Calculated properties

compound  case  theory  remark  quadrupole coupling C_Q of ¹⁷O [MHz]  field-gradient asymmetry η
a-InGaZnO4 (low density, 4.75 g/cc)  O atom (bonded to 2 In and 2 Zn; 2.53 Å from the defect) at an O vacancy holding two H (charge +2; as one H on metal and a hydroxyl; the missing O was bonded to 2 In and 1 Ga; nearest metals Ga at 1.7 Å, In at 2.0 Å, In at 2.4 Å, Ga at 3.3 Å and Zn at 3.8 Å)  r2SCAN  such values missed their lab check; a learned potential made the glass  3.75  0.43